Q: What does ωB97M-V/SMD//B3LYP-D4 with no outer waters give for NH3 binding to [Co(NH3)3(H2O)3]²⁺ in water (giving [Co(NH3)4(H2O)2]²⁺ + H2O) (remark: this method missed its lab check; the method's mean absolute error on like measurements is 8.1 log units)?
A: The binding constant expressed as log10 K at 25 °C is 4.1 and the standard reaction free energy ΔG° at 25 °C is -23.5 kJ mol⁻¹.